Simulation summary

r2SCAN meta-GGA gives ZnSc5N6 (space group R3m) (remark: the magnetic order is undecided) a maximum on-site magnetic moment of 0.43 Bohr magnetons, a net magnetization of 0.06 T and a spin polarization ratio at the Fermi energy (absolute value) of 73 %.
r2SCAN meta-GGA gives ScHf3N4 (space group R-3m) a mean atomic volume of 12 Å³/atom.